{"formula": "Sb2TeSe2", "sg": "R3m", "xc": "r²SCAN+rVV10", "shear modulus G [GPa]": 21, "elastic modulus [GPa]": 52}
{"formula": "Nb₂CoC₂", "sg": "No. 139", "xc": "DFT (r2SCAN)", "shear modulus G [GPa]": 166, "elastic modulus [GPa]": 405}
{"formula": "HgAu₂In₄Te₈", "sg": "No. 111", "xc": "DFT (r2SCAN)", "shear modulus G [GPa]": 10, "elastic modulus [GPa]": 26}
{"formula": "Fe₃ScO₆", "sg": "No. 33", "xc": "r²SCAN+U", "shear modulus G [GPa]": 67, "elastic modulus [GPa]": 178}
{"formula": "Cs₄CuAlTe₄", "sg": "No. 23", "xc": "DFT (r2SCAN)", "shear modulus G [GPa]": 6, "elastic modulus [GPa]": 15}
{"formula": "β-Mn-type Mo₃Al₂C", "xc": "DFT (r2SCAN)", "shear modulus G [GPa]": 91, "elastic modulus [GPa]": 240}
{"formula": "In₃GaBi₄", "sg": "No. 215", "xc": "r²SCAN+rVV10", "shear modulus G [GPa]": 18, "elastic modulus [GPa]": 47}
{"formula": "LiYMn₃O₈", "sg": "No. 8", "xc": "r²SCAN+U", "shear modulus G [GPa]": 59, "elastic modulus [GPa]": 152}
{"formula": "Os₂HfSi", "sg": "No. 225", "xc": "DFT (r2SCAN)", "shear modulus G [GPa]": 118, "elastic modulus [GPa]": 310}
{"formula": "BaSe", "sg": "Pm-3m", "xc": "r²SCAN+rVV10", "shear modulus G [GPa]": 23, "elastic modulus [GPa]": 59}
{"formula": "MgB₄O₇", "sg": "No. 31", "xc": "r²SCAN+rVV10", "shear modulus G [GPa]": 114, "elastic modulus [GPa]": 255}
{"formula": "Zr2TaFe6", "sg": "P-3m1", "xc": "DFT (PBEsol)", "shear modulus G [GPa]": 79, "elastic modulus [GPa]": 209}
{"formula": "beta-K2SO4-type Ba₂SiO₄", "xc": "DFT (r2SCAN)", "shear modulus G [GPa]": 38, "elastic modulus [GPa]": 98}
{"formula": "NaSc5Ti2VN9", "sg": "P3m1", "xc": "DFT (r2SCAN)", "shear modulus G [GPa]": 128, "elastic modulus [GPa]": 315}
{"formula": "YFe", "sg": "No. 63", "xc": "DFT (r2SCAN)", "shear modulus G [GPa]": 33, "elastic modulus [GPa]": 83}
{"formula": "WN₂", "sg": "No. 187", "xc": "DFT (PBEsol)", "shear modulus G [GPa]": 240, "elastic modulus [GPa]": 595}
{"formula": "Co₅Ga₆", "sg": "No. 71", "xc": "DFT (r2SCAN)", "shear modulus G [GPa]": 79, "elastic modulus [GPa]": 202}
{"formula": "Cr₄SeS₅", "sg": "No. 5", "xc": "r²SCAN+rVV10", "shear modulus G [GPa]": 62, "elastic modulus [GPa]": 155}
{"formula": "HfW₄C₅", "sg": "No. 194", "xc": "DFT (r2SCAN)", "shear modulus G [GPa]": 265, "elastic modulus [GPa]": 641}
{"formula": "Sr₅Bi₆NiO₁₂Br₆", "sg": "No. 38", "xc": "r²SCAN+rVV10", "shear modulus G [GPa]": 25, "elastic modulus [GPa]": 64}
{"formula": "CaC₂-III", "xc": "DFT (r2SCAN)", "shear modulus G [GPa]": 15, "elastic modulus [GPa]": 42}
{"formula": "Cr₂FeP₃", "sg": "No. 62", "xc": "DFT (PBEsol)", "shear modulus G [GPa]": 144, "elastic modulus [GPa]": 352}
{"formula": "LiSr₂HgSnBi", "sg": "No. 156", "xc": "DFT (r2SCAN)", "shear modulus G [GPa]": 26, "elastic modulus [GPa]": 62}
{"formula": "Ruddlesden–Popper Sr₃Ti₂O₇", "sg": "No. 139", "xc": "DFT (r2SCAN)", "shear modulus G [GPa]": 93, "elastic modulus [GPa]": 232}